Calculated properties

Task: estimate the HISS result for the (11-20) surface of Ta4AuC2As (space group P-6m2) (8.1 Å film).
Answer: density of electronic states g(E) within roughly 0.2 eV on either side of the Fermi level 0.347 states/eV per atom